Computed values

When a surface Ru atom (bonded to 9 Ru, and to 2 C of the adsorbate; 0.1 Å above the adsorbate-free surface's top heavy atom) beside intact adsorbed acetylacetone (enol) on adsorbate-free Ru (0001) facet (at a coverage of 0.99/nm²) is calculated with r2SCAN+rVV10, the minimum Ru–Ru bond length is 2.64 Å, the length of the longest ruthenium–ruthenium bond is 2.80 Å, the minimum Ru–C bond distance to the adsorbed species is 2.18 Å and the maximum Ru–C bond distance to the adsorbate is 2.26 Å.